Calculations on the H₃PO₄-aided Si-O hydrolysis step in aqueous etching of Hf silicate (cluster model Si(OH)₃-OHf(OH)₃) (microsolvated by 3 extra waters, 1 mol/L etchant, associative route) with ωB97M-V/SMD//B3LYP-D4 (remark: this method missed its lab check; the change with temperature is unreliable; the metal has fewer neighbors than in many solids, so may react far more easily than its film; the metal may hold too few waters; forms with a further bridge, which can be much lower, were left out) yield a largest free energy barrier at 80 °C measured from the reactants or any preceding minimum of 88.8 kJ mol⁻¹, a base-10 logarithm of the per-bond Eyring rate in s⁻¹ at 80 °C and an etchant concentration of 1 mol L⁻¹ of -0.3, a largest free energy barrier at 160 °C measured from the reactants or any preceding minimum of 92.3 kJ mol⁻¹ and a base-10 logarithm of the per-bond Eyring rate in s⁻¹ at 160 °C and an etchant concentration of 1 mol L⁻¹ of 1.8. With r²SCAN, we obtain for a Ga atom (bonded to 4 O; 2.93 Å from the defect) at interstitial H (charge -1; as a hydroxyl; nearest metals In at 2.5 Å, Zn at 2.5 Å, In at 2.8 Å, Ga at 2.9 Å and In at 3.0 Å) in low-density amorphous InGaZnO₄ (4.75 g/cm³) (remark: such values missed their lab check; a learned potential made the glass; metals trap two of the electrons, and in HSE06 such forms are almost never as stable as charge +1) a nuclear quadrupole coupling constant C_Q of ⁷¹Ga of 12.2 MHz and a η (EFG) of 0.78. With DFT-LDA, we obtain for polar orthorhombic (Pca21) Hf0.5Zr0.5O2 with Er on 6.25% of the cation sites and compensating vacancies on 1.56% of the O sites ((111) film at -2% biaxial strain, one quasi-random Hf15Zr15Er2O63 cell) (remark: not checked against measurements) an a lattice parameter of 5.156 Å, a b-axis lattice constant of 4.979 Å and a cell parameter c of 5.021 Å. With optB88-vdW//rev-vdW-DF2, we obtain for SiClN(C(CH3)(NCH3))(CH3) adsorbed on Sc/Si-terminated ScSi(010) (axes c < a < b) (remark: the same calculation in rev-vdW-DF2 missed its lab check; the program warned about an electronic state; some starts fell apart, so it may be short-lived) a ΔE_form against gas-phase CH₄, NH₃, SiH₄, HCl and H₂ of 0.77 eV. With scalar-relativistic r2SCAN, we obtain for the silicon–phosphorus neutral-atom pair in isolation (lowest electronic state located, positive if the negative end points away from P) a dipole moment at a separation of 0.9 Å of 0.05 D, a dipole moment at a separation of 1 Å of 0.03 D, a dipole moment at a separation of 1.1 Å of -0.11 D, a dipole moment at a separation of 1.2 Å of -0.33 D, a dipole moment at a separation of 1.3 Å of -0.58 D and a dipole moment at a separation of 1.4 Å of -0.80 D. With PBEsol ΔSCF on r2SCAN+rVV10 geometries, we obtain for a surface Si atom (bonded to 3 Si, and to B of the adsorbate; 0.3 Å below the adsorbate-free surface's top heavy atom) beside reacted BF3 (split into BF2 (on Si) and F (on Si)) on bare Si(100) in the p(2×2) buckled-dimer reconstruction (at a coverage of 0.85/nm²) (remark: its lab check passed, but had no case like this; other products may be lower) a Si 2p3/2 core-electron binding energy (CEBE) from the adsorbate-free substrate's vacuum level on a scale anchored to one measured line of 104.25 eV and a XPS chemical shift of Si 2p3/2 from the substrate component of -0.09 eV. Calculations on the reaction [C2H3O2]* + HfCp(OMe)3 → OMe* + [C2H3O2]Hf(C5H5)(OMe)2 (HfCp(OMe)3 = (cyclopentadienyl)trimethoxohafnium) at a full inhibitor layer of acetic acid (bound by AcOH + NH2* → C2H3O2* + NH3; 4.3 per nm²) on amorphous Si3N4 with 4.3 NH2 and 4.3 NH per nm² (1.16 nm² cell) with rev-vdW-DF2//r2SCAN+rVV10 (remark: not checked against measurements; a higher saddle may lie on the way; from a constrained structure, not a true saddle; its edge-sharing tetrahedra may be unusually reactive; one patch of a glass that a learned potential made; the slab has a lower form) yield a saddle-point energy relative to the isolated reactants of 0.78 eV and an activation energy from the adsorbed state of 1.38 eV. With rev-vdW-DF2, we obtain for the reaction CCHC* → CHC* + C* on Ru(0001) precovered with 3.9 CN per nm² (supercell area of 1.02 nm²) (remark: not checked against measurements; the layer rearranges into a higher form than its reference, and a lower one may exist) a surface reaction energy ΔE, each adsorbate in its own cell of 0.23 eV.